First-principles data

According to DFT-LDA, the (110) surface of Ta2VC3 (I4/mmm) (4.4 Å film) has an electron work function of 3.71 eV. At the WC level, a substitutional antimony impurity at the selenium site (site 3 of 5) in a sheet of Sn₃SSe₅ (1 of 15 replaced) (remark: doubtful) shows an electron work function of 5.25 eV. At the GGA-PBEsol level, the (001) surface of Hf2NbN3 (Cmcm) (8.9 Å film) shows an electron work function of 2.49 eV. At the r²SCAN level, a two-dimensional (2D) nanosheet of YZrCl₂ (remark: doubtful) shows an electron work function of 4.98 eV.